DFT-r2SCAN predicts that monoclinic K2B2S7 (C2/c) has a bulk modulus B of 20 GPa.